Calculated properties

Compound & Case & Theory & Remark & Result \\
\hline
amorphous InGaZnO$_{4}$ & O atom (bonded to 1 In, 1 Ga and 1 Zn; 2.65 Å from the defect) at an O vacancy holding two H (charge 0; as two H on metals; the missing O was bonded to 2 Ga and 1 Zn; nearest metals Ga at 1.9 Å, Zn at 2.1 Å, Ga at 2.5 Å, Ga at 3.1 Å and Zn at 3.4 Å) & r2SCAN & such values missed their lab check; a learned potential made the glass & quadrupole coupling C_Q of ¹⁷O 4.88 MHz; field-gradient asymmetry η 0.15 \\
In-Zn-O in the amorphous phase (In:Zn at. ratio 1:3) & O atom (bonded to 1 In and 3 Zn at 1.95 to 2.21 Å), defect-free, quenched sample 2 & r2SCAN & such values missed their lab check; a learned potential made the glass & quadrupole coupling C_Q of ¹⁷O -2.16 MHz; field-gradient asymmetry η 0.70 \\
amorphous In-Ga-Zn oxide (In:Ga:Zn = 2:1:1) & O atom (bonded to 2 In and 2 Zn at 1.94 to 2.12 Å), defect-free, quenched sample 4 & LAK on r2SCAN geometries & such values missed their lab check; a learned potential made the glass & quadrupole coupling C_Q of ¹⁷O -2.38 MHz \\
a-InGaZnO (In:Ga:Zn = 4:2:3) & O atom (bonded to 1 In, 1 Ga and 1 Zn; 3.74 Å from the defect) at an O vacancy (charge +2; the missing O was bonded to 1 Ga and 2 Zn; nearest metals Zn at 2.0 Å, Ga at 2.1 Å, Zn at 2.3 Å, In at 3.5 Å and Ga at 3.6 Å) & r2SCAN & such values missed their lab check; a learned potential made the glass; the sign means little, as η is near 1 & quadrupole coupling C_Q of ¹⁷O 4.86 MHz; field-gradient asymmetry η 0.92 \\
In-Ga-O in the amorphous phase (In:Ga at. ratio 1:5) & O atom (bonded to 1 In and 2 Ga at 1.83 to 2.12 Å), defect-free, quenched sample 1 & LAK on r2SCAN geometries & such values missed their lab check; a learned potential made the glass & quadrupole coupling C_Q of ¹⁷O 5.03 MHz \\